First-principles data

crystal, method, remark, log10(k_des/s⁻¹) at 200 °C, log10(k_des/s⁻¹) at 300 °C, log10(k_des/s⁻¹) at 400 °C
MoOCl2 on the (111) surface of molybdenum, detailed balance with unit sticking on RPBE//rev-vdW-DF2, the same calculation in rev-vdW-DF2 missed its lab check on binding energies, -33.2, -24.1, -17.8
Co/Si-terminated CoSi2(110) with adsorbed SiCl4, detailed balance with unit sticking on r2SCAN+rVV10//rev-vdW-DF2, the same calculation in rev-vdW-DF2 missed its lab check on binding energies, 10.9, 11.6, 12.1